When electrons in the conduction band of ZrAl8C7 (R-3m) is calculated with r²SCAN + spin-orbit coupling (remark: The undoped crystal's own electrons and holes change the coefficient by 10 μV/K or more up to 10²⁰ per cm³ at 300 K, up to 10²⁰ at 600 K and up to 10²⁰ at 900 K, and the second set's often at heavier doping and lower temperature too. Those values hang on the overlap, and on giving electrons and holes the same relaxation time. r2SCAN can close a real gap. HSE06 gives these bands a gap of 0.30 eV), the Seebeck coefficient α for a doping density of 1e+18/cm³ at 900 K is -61 μV/K, the Seebeck coefficient α for a doping density of 1e+19/cm³ at 900 K is -62 μV/K, the Seebeck coefficient α for a doping density of 1e+20/cm³ at 900 K is -70 μV/K and the Seebeck coefficient α for a doping density of 1e+21/cm³ at 900 K is -58 μV/K.